Calculated properties

When crystalline TaTc on amorphous Al2O3 is calculated with r²SCAN (remark: a learned potential made the glass; this method failed its lab check), the effective work function is 4.229 eV. When a PrMg (100)/SiS₂ (010) junction is calculated with r2SCAN+rVV10, the shortest interfacial contact distance is 2.46 Å and the interface dipole (ID) is -2.52 eV. When a BaSnO₃ (110)/AlGaAs₂ (100) [zincblende (110)] junction is calculated with r2SCAN+rVV10, the work of separation is 1.94 J m⁻², the shortest interfacial contact distance is 1.80 Å and the interface dipole (ID) is -0.97 eV. When the Ag₃PS₄ (010)/BeSe (111)A heterojunction is calculated with r2SCAN+rVV10 with HSE06 band edges, the VBO (film − the substrate) is -0.15 eV and the CBO (film − the substrate) is -1.19 eV. We ran r²SCAN on the interface between Au and InGaAs₂ (001) and found that its γ_int is 0.35 J m⁻². When the Ge–Al₀.₈₁₂₅Ga₀.₁₈₇₅As heterointerface, strained to Ge (110) is calculated with HSE06+SOC, the VBO (first layer − the second layer) is 1.131 eV, the computed band gap E_g of the first layer is 0.716 eV and the computed band gap E_g of the second layer is 1.959 eV. We ran r2SCAN+rVV10 on I-42d AgInSe2(110) on F-43m ZnTe(110) (remark: not checked against measurements) and found that its VBO (film − the substrate) is -0.30 eV and its CBO (film − the substrate) is -1.54 eV. When Nb3Ge on SiGe(110) is calculated with r2SCAN with HSE06 band edges, the φ_Bn is 0.54 eV and the φ_Bp is 0.50 eV. We ran r2SCAN with HSE06 band edges on the interface between Mo₃Ge and ZnTe (001) (remark: this method failed its lab check) and found that its φ_Bn is 1.08 eV and its φ_Bp is 0.88 eV. We ran HSE on interstitial H at the Al₀.₂₅Ga₀.₇₅As/GaAs(001) interface (1.56×10¹⁴ per cm²) and found that its E(solute at interface) − E(solute in bulk GaAs) is -0.05 eV, its E(solute at interface) − E(solute in bulk Al₀.₂₅Ga₀.₇₅As) is 0.00 eV and its site-energy difference ΔE (Al₀.₂₅Ga₀.₇₅As interior − GaAs interior) is -0.05 eV. We ran r2SCAN+rVV10 on the CuZn (110)/LaAlO₃ (112̄0) (rhombohedral perovskite structure) interface and found that its vertical distance across the interface is 2.27 Å. When Pnma Sr3SiO(010) on Pm-3m KHgF3(100) is calculated with r2SCAN+rVV10 with HSE06 band edges, the VBO (film − the substrate) is 2.66 eV and the CBO (film − the substrate) is 1.17 eV. When monolayer PtTe2 on Co(10-10) is calculated with r2SCAN+rVV10 with HSE06 band edges (remark: this method failed a lab check: a barrier's change between two contacts, against spectra), the φ_Bn is 0.928 eV and the φ_Bp is -0.277 eV. When F-43m GaP(110) on I4/m XeIF7(112) is calculated with r2SCAN+rVV10 with HSE06 band edges, the VBO (film − the substrate) is 2.99 eV and the CBO (film − the substrate) is 0.51 eV. When the Pt (111)/TiO2-ended SrTiO₃ (001) (cubic perovskite structure) interface is calculated with r2SCAN+rVV10 with HSE06 band edges, the φ_Bn is 0.88 eV. We ran r2SCAN+rVV10 on a HfN (100)/monoclinic MoTe₂ (001) junction and found that its work of separation is 1.48 J m⁻², its shortest interfacial contact distance is 2.85 Å and its interfacial contact potential is -2.60 eV. When P63/mmc Ru(0001) on F-43m CdTe(110) is calculated with r2SCAN+rVV10, the shortest interfacial contact distance is 2.67 Å and the interface dipole (ID) is 1.21 eV. We ran r2SCAN with HSE06 band edges on the interface between Ti₃AlC₂ and CdS (0001) (remark: this method failed its lab check) and found that its φ_Bn is 0.18 eV and its φ_Bp is 1.98 eV. When the In₀.₂₅Al₀.₅₆₂₅Ga₀.₁₈₇₅P–Al₀.₆₈₇₅Ga₀.₃₁₂₅As₀.₁₂₅P₀.₈₇₅ heterointerface, strained to GaAs (001) is calculated with HSE06+SOC, the CBO (second layer − the first layer) is -0.106 eV, the VBO (first layer − the second layer) is -0.077 eV, the computed band gap E_g of the first layer is 2.016 eV and the computed band gap E_g of the second layer is 1.833 eV. When a Ca₂Sn (100)/B₆O (101̄1) junction is calculated with r2SCAN+rVV10, the work of separation is 2.37 J m⁻², the shortest interfacial contact distance is 2.14 Å and the interface dipole (ID) is -2.73 eV. We ran r²SCAN on Ta2Ni on GaN(000-1) and found that its γ_int is 1.08 J m⁻². We ran r²SCAN on the interface between ScH₂ and β-Ga₂O₃ (001) and found that its γ_int is -3.08 J m⁻². We ran r²SCAN on the interface between Ga and F-terminated diamond (110) and found that its γ_int is -3.90 J m⁻². When a LaMg₃ (110)/Sb₂Te₃ (0001) junction is calculated with r2SCAN+rVV10, the shortest interfacial contact distance is 2.68 Å and the interface dipole (ID) is -0.76 eV.